Simulation summary

amorphous Ga-Zn mixed oxide with a molar Ga-to-Zn ratio of 2:1, Zn atom (neighbours O at 1.83, 1.93 and 1.95 Å; nearest metal Zn at 2.93 Å; 2.17 Å from the defect) at an O vacancy (charge +2; the missing O was bonded to 2 Ga and 1 Zn; nearest metals Zn at 2.2 Å, Ga at 2.9 Å, Ga at 3.4 Å, Ga at 3.4 Å and Zn at 3.4 Å)
functional: LAK ΔSCF on r2SCAN geometries
remark: not checked against measurements; a learned potential made the glass; includes a lasting rearrangement of the glass; without the cell's charged background, about 0.2 eV higher per unit of positive charge
core-level Zn 2p binding-energy shift (relative to its element's mean in the defect-free film): 1.08 eV

amorphous In-Zn mixed oxide with a molar In-to-Zn ratio of 1:3, Zn atom (neighbours O at 1.88, 1.90 and 1.93 Å; nearest metal Zn at 2.95 Å; 2.45 Å from the defect) at an O vacancy (charge +2; the missing O was bonded to 4 Zn; nearest metals Zn at 1.9 Å, Zn at 2.1 Å, Zn at 2.4 Å, Zn at 2.9 Å and Zn at 2.9 Å)
functional: HSE06 ΔSCF on r2SCAN geometries
remark: not checked against measurements; a learned potential made the glass; without the cell's charged background, about 0.2 eV higher per unit of positive charge
core-level Zn 2p binding-energy shift (relative to its element's mean in the defect-free film): 0.70 eV

amorphous In-Zn mixed oxide with a molar In-to-Zn ratio of 1:2, Zn atom (neighbours O at 1.92, 1.94, 1.98 and 2.05 Å; nearest metal Zn at 2.96 Å; 3.49 Å from the defect) at interstitial H (charge +1; as a hydroxyl; nearest metals Zn at 2.5 Å, In at 2.6 Å, Zn at 2.6 Å, Zn at 2.6 Å and In at 3.0 Å)
functional: r2SCAN ΔSCF
remark: not checked against measurements; a learned potential made the glass; includes a lasting rearrangement of the glass; without the cell's charged background, about 0.2 eV higher per unit of positive charge
core-level Zn 2p binding-energy shift (relative to its element's mean in the defect-free film): -0.22 eV

non-crystalline In–Ga–Zn oxide with [In]:[Ga]:[Zn] = 3:1:2, metal atom (of those within 4 Å) whose 1s level changes most at interstitial H (charge +1)
functional: LAK ΔSCF on r2SCAN geometries
remark: not checked against measurements; a learned potential made the glass; without the cell's charged background, about 0.2 eV higher per unit of positive charge; some sites include a lasting rearrangement of the glass
core-level Zn 2p binding-energy shift (relative to its element's mean in the defect-free film, mean over 11 sites where that is Zn): 0.14 eV
core-level Zn 2p binding-energy shift (relative to its element's mean in the defect-free film, lowest of 11 sites where that is Zn): -0.53 eV
core-level Zn 2p binding-energy shift (relative to its element's mean in the defect-free film, highest of 11 sites where that is Zn): 0.53 eV
core-level Zn 2p binding-energy shift (relative to its element's mean in the defect-free film, mean over the 7 sites where it's bonded to 4 O): 0.16 eV
core-level Zn 2p binding-energy shift (relative to its element's mean in the defect-free film, mean over the 4 sites where it's bonded to 5 O): 0.10 eV

amorphous In-Zn oxide (In:Zn = 1:5), nearest metal to an H on metal at interstitial H (charge -1)
functional: LAK ΔSCF on r2SCAN geometries
remark: not checked against measurements; a learned potential made the glass; without the cell's charged background, about 0.2 eV higher per unit of positive charge; some sites aren't minima in HSE06; some sites include a lasting rearrangement of the glass; most sites probably have a lower form
core-level Zn 2p binding-energy shift (relative to its element's mean in the defect-free film, mean over 22 sites where that is Zn): 0.07 eV
core-level Zn 2p binding-energy shift (relative to its element's mean in the defect-free film, lowest of 22 sites where that is Zn): -0.44 eV
core-level Zn 2p binding-energy shift (relative to its element's mean in the defect-free film, highest of 22 sites where that is Zn): 0.72 eV
core-level Zn 2p binding-energy shift (relative to its element's mean in the defect-free film, mean over the 19 sites where it's bonded to 3 O and 1 H): 0.05 eV
core-level Zn 2p binding-energy shift (relative to its element's mean in the defect-free film, mean over the 3 sites where it's bonded to 4 O and 1 H): 0.20 eV

wurtzite gallium nitride [P6_3mc], substitutional Zn on the Ga site paired with a Be interstitial (Zn_{Ga}–Be_{i}), charge +1, atom: Zn with 4 N at 1.91 to 2.16 Å and 1 Be at 2.23 Å, part of the defect
functional: r2SCAN ΔSCF
remark: such values missed their lab check, which had only other elements
core-level Zn 2p binding-energy shift (relative to Zn on Ga's site at charge -1): 1.57 eV
initial-state part of the Zn 2p shift (relative to Zn on Ga's site at charge -1): 1.70 eV
final-state (screening) part of the Zn 2p shift (relative to Zn on Ga's site at charge -1): -0.13 eV

amorphous In-Zn mixed oxide with a molar In-to-Zn ratio of 5:1, Zn atom (neighbours O at 2.02, 2.03, 2.05, 2.08 and 2.12 Å; nearest metal Zn at 2.92 Å; 3.69 Å from the defect) at interstitial H (charge +1; as a hydroxyl; nearest metals In at 2.7 Å, Zn at 2.7 Å, In at 2.8 Å, In at 2.9 Å and In at 3.2 Å)
functional: HSE06 ΔSCF on r2SCAN geometries
remark: not checked against measurements; a learned potential made the glass; includes a lasting rearrangement of the glass; without the cell's charged background, about 0.2 eV higher per unit of positive charge
core-level Zn 2p binding-energy shift (relative to its element's mean in the defect-free film): -0.38 eV

amorphous Ga-Zn mixed oxide with a molar Ga-to-Zn ratio of 1:2, Zn atom (with a share of the trapped electrons; neighbours O at 1.96, 1.99 and 2.07 Å; nearest metal Ga at 2.55 Å; 1.65 Å from the defect) at an O vacancy (charge 0; the missing O was bonded to 1 Ga and 3 Zn; nearest metals Ga at 1.4 Å, Zn at 1.6 Å, Zn at 2.2 Å, Zn at 2.3 Å and Zn at 3.2 Å)
functional: HSE06 ΔSCF on r2SCAN geometries
remark: not checked against measurements; a learned potential made the glass
core-level Zn 2p binding-energy shift (relative to its element's mean in the defect-free film): -0.53 eV

amorphous In-Ga-Zn oxide (In:Ga:Zn = 5:1:3), Zn atom (neighbours O at 1.88, 1.89 and 2.02 Å; nearest metal Zn at 2.97 Å; 2.39 Å from the defect) at an O vacancy (charge +2; the missing O was bonded to 2 In and 2 Zn; nearest metals Zn at 2.4 Å, In at 2.6 Å, Zn at 2.6 Å, In at 2.7 Å and In at 3.3 Å)
functional: LAK ΔSCF on r2SCAN geometries
remark: not checked against measurements; a learned potential made the glass; includes a lasting rearrangement of the glass; without the cell's charged background, about 0.2 eV higher per unit of positive charge
core-level Zn 2p binding-energy shift (relative to its element's mean in the defect-free film): 0.96 eV

a-InGaZnO4, Zn atom (with a share of the trapped electrons; neighbours O at 2.00, 2.11 and 2.12 Å; nearest metal Zn at 2.53 Å; 1.54 Å from the defect) at an O vacancy with one H 3.5 Å away (charge -1; as H on metal; the missing O was bonded to 3 In and 1 Zn; the metals nearest to the vacant site are Zn at 1.5 Å, Zn at 1.7 Å, Zn at 1.8 Å, Zn at 2.4 Å and Zn at 3.2 Å)
functional: LAK ΔSCF on r2SCAN geometries
remark: not checked against measurements; a learned potential made the glass; metals trap two of the electrons, and in HSE06 such forms are almost never as stable as charge +1; includes a lasting rearrangement of the glass; without the cell's charged background, about 0.2 eV higher per unit of positive charge
core-level Zn 2p binding-energy shift (relative to its element's mean in the defect-free film): 0.27 eV

a-Al2O3/a-InGaZn4O7 stack, Zn atom (bonded to 1 N at 1.88 Å and 2 O at 1.96 to 2.11 Å; bonded to the added N; 2.8 Å into the amorphous InGaZn4O7 from the interface) at an O vacancy with added N (charge -1; 2.1 Å into the amorphous InGaZn4O7 from the interface) in a stack
functional: PBEsol ΔSCF on HSE06 geometries
remark: atoms' shifts narrowly missed their lab check; one small model of the interface
core-level Zn 2p binding-energy shift (relative to the same atom without the defect): -0.72 eV
initial-state part of the Zn 2p shift (relative to the same atom without the defect): -0.39 eV
final-state (screening) part of the Zn 2p shift (relative to the same atom without the defect): -0.33 eV

amorphous In-Ga-Zn oxide (In:Ga:Zn = 1:4:1), Zn atom (neighbours O at 2.00, 2.01, 2.03, 2.08 and 2.31 Å; nearest metal Zn at 2.88 Å), defect-free, quenched sample 3
functional: r2SCAN ΔSCF
remark: not checked against measurements; a learned potential made the glass
core-level Zn 2p binding-energy shift (relative to its element's mean in the defect-free film): 0.08 eV

non-crystalline In–Ga–Zn oxide with [In]:[Ga]:[Zn] = 2:1:3, Zn atom (neighbours O at 1.99, 2.05 and 2.06 Å; H at 1.60 Å; nearest metal Zn at 2.70 Å; 1.6 Å from the defect) at an O vacancy holding two H (charge 0; as two H on metals; the missing O was bonded to 2 In and 2 Zn; nearest metals In at 2.2 Å, In at 2.2 Å, Zn at 2.4 Å, Zn at 3.1 Å and Zn at 3.1 Å)
functional: r2SCAN ΔSCF
remark: not checked against measurements; a learned potential made the glass
core-level Zn 2p binding-energy shift (relative to its element's mean in the defect-free film): 0.25 eV

non-crystalline In–Ga–Zn oxide with [In]:[Ga]:[Zn] = 1:2:1, Zn atom (neighbours O at 1.97, 1.99 and 2.08 Å; H at 1.60 Å; nearest metal Zn at 2.88 Å; 1.6 Å from the defect) at an O vacancy holding one H (charge -1; as H on metal; the missing O was bonded to 1 In and 2 Zn; nearest metals Zn at 1.7 Å, Zn at 1.9 Å, In at 2.3 Å, Ga at 3.3 Å and Ga at 3.7 Å)
functional: r2SCAN ΔSCF
remark: not checked against measurements; a learned potential made the glass; metals trap two of the electrons, and in HSE06 such forms are almost never as stable as charge +1; without the cell's charged background, about 0.2 eV higher per unit of positive charge
core-level Zn 2p binding-energy shift (relative to its element's mean in the defect-free film): 0.38 eV

amorphous In-Zn mixed oxide with a molar In-to-Zn ratio of 1:1, Zn atom (neighbours O at 1.97, 1.98, 2.02 and 2.10 Å; nearest metal Zn at 2.95 Å; 2.08 Å from the defect) at an O vacancy (charge +2; the missing O was bonded to 2 In and 2 Zn; nearest metals Zn at 2.1 Å, In at 2.3 Å, Zn at 2.5 Å, In at 3.0 Å and In at 3.6 Å)
functional: LAK ΔSCF on r2SCAN geometries
remark: not checked against measurements; a learned potential made the glass; includes a lasting rearrangement of the glass; without the cell's charged background, about 0.2 eV higher per unit of positive charge
core-level Zn 2p binding-energy shift (relative to its element's mean in the defect-free film): 0.54 eV

amorphous Ga-Zn mixed oxide with a molar Ga-to-Zn ratio of 1:1, Zn atom (neighbours O at 1.86, 1.92, 2.05 and 2.28 Å; nearest metal Ga at 2.73 Å; 1.53 Å from the defect) at an O vacancy (charge +2; the missing O was bonded to 2 Ga and 1 Zn; nearest metals Zn at 1.5 Å, Ga at 2.1 Å, Ga at 2.9 Å, Zn at 3.1 Å and Ga at 3.3 Å)
functional: HSE06 ΔSCF on r2SCAN geometries
remark: not checked against measurements; a learned potential made the glass; includes a lasting rearrangement of the glass; without the cell's charged background, about 0.2 eV higher per unit of positive charge
core-level Zn 2p binding-energy shift (relative to its element's mean in the defect-free film): 0.56 eV

non-crystalline In–Ga–Zn oxide with [In]:[Ga]:[Zn] = 1:3:6, nearest metal to an H on metal at interstitial H (charge -1)
functional: r2SCAN ΔSCF
remark: not checked against measurements; a learned potential made the glass; without the cell's charged background, about 0.2 eV higher per unit of positive charge; some sites include a lasting rearrangement of the glass; most sites probably have a lower form
core-level Zn 2p binding-energy shift (relative to its element's mean in the defect-free film, mean over the 18 sites where it's bonded to 3 O and 1 H): 0.13 eV
core-level Zn 2p binding-energy shift (relative to its element's mean in the defect-free film, mean over the 5 sites where it's bonded to 4 O and 1 H): 0.05 eV